| formula | symmetry | system | method | remark | result |
|---|---|---|---|---|---|
| SrNi2(AsO4)2 | R-3 | (0001) surface, ending in half a plane of Sr over O | r2SCAN+U | - | calculated forbidden gap width at the crystal surface 3.71 eV |
| KSi2P3 | C2/c, No. 15 | Si_i defect | r2SCAN with HSE06 band edges | further charges may be stable | emission bandwidth at 300 K for hole capture by a center of charge +1 0.33 eV |
| Al2Ti5N3 | R-3m | (10-11) surface, ending in Al over Ti, Ti, N, N and Ti and, on the other side, ending in Ti over N, Al, Ti and Ti | DFT (r2SCAN) | - | average surface formation energy 2.05 J/m²; average tensile surface stress (τ11 + τ22)/2 2.0 N/m |
| NaErO2 | C2/c, No. 15 | H_i defect, in the growth regime where the defect forms most readily | r2SCAN with HSE06 band edges | - | E_form (EF at midgap) 1.25 eV |